First-principles data

The (001) surface of BiPO4 [Cmcm] (10.8 Å film) was studied in HSE06@PBE, where its calculated band gap equals 5.37 eV. In the lab, bulk BiPO4 (phase not stated) shows a band gap of 4.2 eV (approximate value).
rutile HfO2 was studied in revPBE, where its calculated band gap equals 3.82 eV. In experiments on HfO2 (phase not stated), the band gap is 5.65 eV (indirect).
Within HSE06@PBE, a (010)-oriented surface of Ga2AlAsSb2 [Imm2, orthorhombic] (8.6 Å thin film) is found to have a calculated band gap of 1.29 eV.
Ta2Se8I [I422, tetragonal] was studied in DFT (PBEsol), where its calculated band gap equals 0.00 eV. Experiment gives it an optical gap of 0.25 eV (charge density wave state, full gap 2Delta, optical conductivity).
Within AM05, Zr2GeSiO8 [I-4, tetragonal] is found to have a calculated band gap of 3.92 eV.
Within DFT (PBE), a (001)-oriented surface of TiO2 [Pnma, orthorhombic] (13.6 Å thin film) is found to have a calculated band gap of 2.44 eV. When bulk TiO2 (anatase, I41/amd) is measured, the band gap is 3.2 eV (bulk).
The (11-20) surface of MgSnCS [R3m] (3.8 Å film) was studied in hybrid DFT (HSE06), where its calculated band gap equals 1.63 eV.
Within HSE03, a (110)-oriented surface of PbSn4Se5 [I4/mmm, tetragonal] (6.0 Å thin film) is found to have a calculated band gap of 1.14 eV.